Simulation summary

When GaHf₂Ir [P2₁/m, #11] is calculated with r2SCAN, the 4p-projected electron count per Ga site in the occupied bands is 2.6 and the Ga 4p-band center vs. EF (occupied states) is -2.90 eV.
We ran r²SCAN+rVV10 on KAgCmTe3 [Cmcm] and found that its dNN(Ag–Te) is 2.77 Å, its shortest Cm–Te bond length is 3.11 Å and its dNN(K–Te) is 3.51 Å.
We ran r2SCAN on Ag₅La₂Mg₁₂ [R3̄m, #166] and found that its enthalpy of formation is -0.2 eV/atom.
When K₄Mo₄O₁₆Th [I4₁/a, #88] is calculated with r2SCAN, the valence-band hole effective mass within the ab plane is 22 m_e and the mh* (∥ c) is 35 m_e.
We ran r²SCAN+U+rVV10 on Cl₆Fr₂NaV [Fm3̄m, #225] and found that its electron DOS mass mde is 8.6 m_e, its electron effective density of states (Nc) at 300 K is 6.4e+20 cm⁻³, its energy separation to the next conduction band of the same spin is 1.18 eV, its opposite-spin CB edge relative to the overall CB minimum is 1.18 eV, its hole effective mass mp* is 8.6 m_e and its density of states effective mass of holes is 7.8 m_e.
When C₈Cs₄N₈S₈U [P4/n, #85] is calculated with r²SCAN+rVV10, the mn* parallel to the (001) plane is 16 m_e.
When Br₂S₇Te [Pnma, #62] is calculated with r²SCAN+rVV10, the mean atomic volume is 28 Å3/atom.
When CoRu [Pmma, #51] is calculated with r2SCAN (remark: metallic, and in good metals electrons carry most of the heat), the Pugh's ductility index (B/G) is 1.90, the longitudinal acoustic velocity is 6.22 km s⁻¹, the transverse wave speed cT is 3.46 km s⁻¹, the average speed of sound is 3.85 km s⁻¹, the Debye temperature (ΘD) is 499 K and the glass limit of κ_lat is 1.4 W/(m K).
When TlAg2CdCl8 [P2/m] is calculated with HSE06, the largest unsigned sphere-projected magnetic moment among silver sites is 0.21 Bohr magnetons and the largest unsigned sphere-projected magnetic moment among chlorine sites is 0.13 Bohr magnetons.
We ran r²SCAN+U+rVV10 on C2H9CoNO7P2 [P-1] and found that its dNN(H–O) is 0.98 Å, its dNN(N–H) is 1.03 Å, its dNN(H–C) is 1.09 Å, its dNN(C–O) is 1.46 Å, its dNN(P–O) is 1.51 Å and its dNN(Co–O) is 2.03 Å.
When TiW₇ [R3̄m, #166] is calculated with r2SCAN, the density of states at the Fermi energy is 0.34 per eV per atom.
When Ni2AsS2 [P63/mmc] is calculated with r²SCAN+rVV10, the average QTAIM atomic volume of Ni is 10.1 Å3, the average QTAIM atomic volume of As is 15.6 Å3 and the average QTAIM atomic volume of S is 19.9 Å3.